DFT results

Within HSE06 hybrid DFT, wurtzite Al<sub>0.67</sub>Sc<sub>0.33</sub>N:Ge with 18.8% cation-site substitution and 6.25% of cation sites vacant for charge compensation (stress-free, one quasi-random Al20Sc16Ge9N48 cell, single domain) (remark: the same calculation in r2SCAN+rVV10 missed its lab check) is found to have a piezoelectric constant d33 of 22.2 pm/V, a piezoelectric constant d31 of -7.2 pm/V, a piezoelectric constant d15 of -2.1 pm/V and a piezoelectric constant d33,f of a clamped film (along c) of 13.72 pm/V. Within PBEsol ΔSCF on r²SCAN+rVV10 geometries, a C atom (bonded to 3 H and N; one of 4 alike) of intact adsorbed SiMe2(NMe2)2 on clean RuAl(110) surface (coverage 1.00 per nm²) (remark: its lab check passed, but had no case like this; the hole is probably overscreened in this small cell) is found to have a core-level C 1s binding energy (from the Fermi level, calibrated to one measured line) of 285.82 eV. Within LAK on r²SCAN geometries, an O atom (bonded to 3 In and 1 Ga; to 2 In and 1 Ga without the defect; 3.67 Å from the defect) at interstitial H (charge -1; as H on metal; nearest metals Zn at 1.7 Å, Ga at 1.7 Å, Zn at 2.3 Å, Zn at 2.7 Å and Ga at 3.1 Å) in a-InGaZnO (In:Ga:Zn = 4:1:1) (remark: such values missed their lab check; a learned potential made the glass; usually not the lowest form at this charge; the sign means little, as η is near 1) is found to have a quadrupole coupling C_Q of ¹⁷O of -2.92 MHz. The reaction MoO2Cl2 → MoO2Cl* + Cl* on amorphous HfO2 with 6.7 OH per nm² (1.19 nm² cell) was studied in r²SCAN+rVV10 (remark: one patch of a glass that a learned potential made; other bonds change too; the saddle may be that of another motion), where its Mo-O distance at the transition state (a bond that the reaction forms) equals 1.78 Å, its Cl-Hf distance at the transition state (a bond that the reaction forms) equals 2.58 Å, its Mo-Cl distance at the transition state (a bond that the reaction breaks) equals 3.08 Å and its lower bound on the transition state's imaginary frequency equals 218 cm-1.